First-principles data

Q: What does DFT-r2SCAN give for SrPd3P2 (C2/m)?
A: The resistivity times mean free path along worst axis is 26.6 ×10⁻¹⁶ Ω m².

Q: What does r²SCAN shifted to the HSE06 gap + spin-orbit coupling give for BiSF (P3m1)?
A: The refractive index at long wavelengths is 2.87, the electronic permittivity is 8.22, the refractive index at 589 nm is 3.22, the birefringence at long wavelengths is 0.216, the birefringence at 589 nm is 0.280 and the onset of direct absorption at 1 per μm is 1.54 eV.

Q: What does DFT-r2SCAN give for Rb5F6 (C2/m)?
A: The magnetisation is 0.043 T and the spin polarisation at Fermi level is -100 %.

Q: What does r²SCAN+rVV10 give for InGaSe3 (P6_1)?
A: The energy above hull is 0.0 meV/atom, the cohesive energy is 3.45 eV/atom and the density is 5.27 g/cm³.

Q: What does r²SCAN+U give for Sr2NiPuO6 (P2_1/c)?
A: The magnetisation is 0.35 T.

Task: estimate the DFT-r2SCAN result for TaNb4V (P4/mmm).
Answer: electrons per atom (filled shells, Ta 5d) 3.9, band centre from the Fermi level (filled shells, Ta 5d) -1.70 eV, electrons per atom (filled shells, Nb 4d) 4.3, band centre from the Fermi level (filled shells, Nb 4d) -1.77 eV, electrons per atom (filled shells, V 3d) 3.8 and band centre from the Fermi level (filled shells, V 3d) -1.57 eV

Task: estimate the DFT-r2SCAN result for RbMnNpO6 (P312).
Answer: energy of formation -2.33 eV per atom

Q: What does r²SCAN shifted to the HSE06 gap + spin-orbit coupling give for La3BiS6 (R-3)?
A: The refractive index at long wavelengths is 2.55, the electronic permittivity is 6.48, the refractive index at 589 nm is 2.80, the birefringence at long wavelengths is 0.064, the birefringence at 589 nm is 0.094 and the onset of direct absorption at 1 per μm is 2.61 eV.

Q: What does DFT-r2SCAN give for Zr2Pd2CuAgIn2 (P-4m2)?
A: The volume is 17.8 Å³ per atom.

Task: estimate the DFT-r2SCAN result for ScPd2Si (Pnma).
Answer: interband ε2 (0.5 eV) 41, interband ε2 (0.75 eV) 33, interband ε2 (1 eV) 31, interband ε2 (1.25 eV) 33, interband ε2 (1.5 eV) 23 and interband ε2 (2 eV) 20

Task: estimate the DFT-r2SCAN result for Ba2Au4AlSi3 (P-4m2).
Answer: states at the Fermi level 0.38 per eV per atom

Q: What does DFT-r2SCAN give for Ta3CrAl2C2 (P3m1)?
A: The resistivity times mean free path along worst axis is 50.2 ×10⁻¹⁶ Ω m² and the spin polarisation of current is -4 %.

Task: estimate the DFT-HSE06 result for PtPuBr6 (C2/m).
Answer: calculated band gap 1.16 eV

Q: What does r²SCAN+rVV10 give for Ba4Bi2N (I4/mmm)?
A: The resistivity times mean free path along worst axis is 243 ×10⁻¹⁶ Ω m² and the spin polarisation of current is -66 %.

Task: estimate the r²SCAN+rVV10 result for C32H26CoF6N4O6 (P-1).
Answer: electron density of states mass 2.6 m_e, effective density of conduction states at 300 K 1e+20 per cm³, distance to the next conduction band of its spin 0.15 eV, distance to the conduction bottom of the other spin 0.06 eV, hole mass 20 m_e and hole density of states mass 5.2 m_e

Q: What does DFT-r2SCAN give for Ni4IrGa5 (P4/mmm)?
A: The interband ε2 (3 eV) is 8.9 and the interband ε2 (5 eV) is 10.